- a-In-Ga-O (In:Ga = 1:1) containing an H_i defect, realization no. 3 of the 180-atom cell: DD-PBE0 (remark: a learned potential made the glass; not checked against measurements) transition level below conduction band (+1/-1, between each charge's most stable site, counting only the hydride at -1) -0.68 eV, transition level below conduction band (+1/-1, between each charge's most stable site) -0.32 eV
- F on O's site in amorphous In-Ga-Zn oxide (In:Ga:Zn = 1:2:1), at an O site originally bonded to Ga at 1.84 Å, Ga at 1.87 Å, Zn at 2.33 Å: HSE06 hybrid DFT (remark: a learned potential made the glass; not checked against measurements; one site in one model; includes a lasting rearrangement of the glass) transition level below conduction band (+1/-1) -0.70 eV
- fluorine substituting for oxygen in amorphous InGaZnO4 with a low density of 5.24 g/cm³, on O site, pre-defect bond distances to Ga/In/In = 1.82/2.15/2.19 Å: r2SCAN meta-GGA (remark: a learned potential made the glass; not checked against measurements; one site in one model; in a larger cell the conduction band may take its electrons; includes a lasting rearrangement of the glass) transition level below conduction band (+1/-1) -0.79 eV
- interstitial O in a non-crystalline In-Ga-Zn mixed oxide (In:Ga:Zn = 1:4:1 by moles of metal), at a site where it rests at charge 0 as a peroxide ion, with O bonded to Ga at 1.91 Å, Zn at 1.94 Å, and O bonded to Ga at 1.86 Å, In at 2.26 Å: HISS (remark: a learned potential made the glass; not checked against measurements, and a related check on crystals missed; one site in one model; includes a lasting rearrangement of the glass) transition level below conduction band (0/-2) 1.69 eV, transition level above valence band (0/-2) 2.25 eV
- O2 interstitial in amorphous In-Zn oxide with a cation ratio of In:Zn = 2:1, site: beside a void, form at q = 0: triplet O2, metal bonds: none on either O: HISS (remark: a learned potential made the glass; not checked against measurements, and a related check on crystals missed; one site in one model) transition level below conduction band (0/-2) 0.54 eV, transition level below conduction band (0/-1) 1.06 eV, transition level below conduction band (-1/-2) 0.02 eV
- self-trapped-hole peroxide center with net charge +2 in amorphous In-Ga mixed oxide ([In]:[Ga] = 2:1), within a few Å of an O site at EV, initially d(O–Ga) = 1.86, 1.87 Å and d(O–In) = 2.15 Å: HSE06 hybrid DFT (remark: a learned potential made the glass; not checked against measurements, and a related check on crystals missed; one site in one model) transition level below conduction band (+2/0) 1.31 eV, transition level above valence band (+2/0) 1.20 eV
- interstitial O in a non-crystalline In-Ga-Zn mixed oxide (In:Ga:Zn = 2:3:1 by moles of metal), at a site where it rests at charge 0 as a peroxide ion, with O bonded to Ga at 1.91 Å, In at 2.13 Å, and O bonded to Zn at 2.05 Å, In at 2.25 Å, In at 2.62 Å: HSE06 hybrid DFT (remark: a learned potential made the glass; not checked against measurements, and a related check on crystals missed; a single hole may be bound too weakly; one site in one model) transition level below conduction band (0/-1) 0.72 eV, transition level below conduction band (-1/-2) 1.38 eV, transition level above valence band (0/-1) 1.80 eV, transition level above valence band (-1/-2) 1.14 eV
- interstitial O in a non-crystalline In-Ga-Zn mixed oxide (In:Ga:Zn = 1:3:6 by moles of metal), at a site where it rests at charge 0 as a peroxide ion, with O bonded to Zn at 2.04 Å, In at 2.27 Å, Zn at 2.34 Å, and O bonded to Zn at 1.99 Å, Zn at 2.12 Å: r2SCAN meta-GGA (remark: a learned potential made the glass; not checked against measurements, and a related check on crystals missed; the RPA puts such levels lower in energy; one site in one model) transition level below conduction band (0/-2) 0.86 eV
- N on O's site in amorphous In-Ga oxide (In:Ga = 1:5), at an O site originally bonded to Ga at 1.89 Å, Ga at 1.93 Å, Ga at 2.06 Å, Ga at 2.28 Å: DD-PBE0 (remark: a learned potential made the glass; not checked against measurements, and a related check on crystals missed; a single hole may be bound too weakly; one site in one model; includes a lasting rearrangement of the glass) transition level below conduction band (+1/0) 2.09 eV, transition level above valence band (+1/0) 2.26 eV
- interstitial H in a non-crystalline In-Ga-Zn mixed oxide (In:Ga:Zn = 2:1:1 by moles of metal), site average: DD-PBE0 (remark: a learned potential made the glass; not checked against measurements) transition level below conduction band (+1/-1, counting only the hydride at -1) -0.66 eV
- a-In-Ga-O (In:Ga = 3:1) containing an O_i defect, at a site where it relaxes in charge state 0 to a peroxide ion, with O–In bonds of 2.13, 2.32 and 2.38 Å on one O and 2.14 and 2.15 Å on the other: HSE06 hybrid DFT (remark: a learned potential made the glass; not checked against measurements, and a related check on crystals missed; the RPA puts such levels lower in energy; one site in one model; includes a lasting rearrangement of the glass) transition level below conduction band (0/-2) 0.87 eV
- self-trapped-hole peroxide center with net charge +2 in amorphous In-Zn mixed oxide ([In]:[Zn] = 1:5), within a few Å of an O site at EV, original Zn–O bond distances 1.93/1.94/1.97/2.49 Å: HSE06 hybrid DFT (remark: a learned potential made the glass; not checked against measurements, and a related check on crystals missed; one site in one model) transition level below conduction band (+2/0) 1.25 eV, transition level above valence band (+2/0) 0.74 eV
- interstitial H in amorphous In-Ga oxide (In:Ga = 1:2), 180-atom sample no. 1: HSE06 hybrid DFT (remark: a learned potential made the glass; not checked against measurements; the RPA puts such levels lower in energy) transition level below conduction band (+1/-1, between each charge's most stable site, counting only the hydride at -1) -0.67 eV, transition level below conduction band (+1/-1, between each charge's most stable site) -0.31 eV
- Cl_O in amorphous In-Zn oxide (In:Zn = 1:3), site average: DD-PBE0 (remark: a learned potential made the glass; not checked against measurements; some sites trap no further electrons; some of its traps are shallow in r2SCAN, and may ionise in a larger cell) transition level below conduction band (+1/-1) -1.01 eV
- O2 interstitial in amorphous Ga-Zn oxide with a cation ratio of Ga:Zn = 1:5, average over sites adjacent to voids: HISS (remark: a learned potential made the glass; not checked against measurements, and a related check on crystals missed) transition level below conduction band (0/-2) 1.31 eV, transition level below conduction band (0/-1) 1.43 eV, transition level below conduction band (-1/-2) 1.12 eV
- N on O's site in amorphous Ga-Zn oxide (Ga:Zn = 1:1), at an O site originally bonded to Ga at 1.84 Å, Ga at 1.86 Å, Zn at 1.94 Å: HSE06 (relaxed in HSE06) (remark: a learned potential made the glass; not checked against measurements, and a related check on crystals missed; the RPA puts such levels lower in energy; one site in one model) transition level below conduction band (+1/-1) 1.12 eV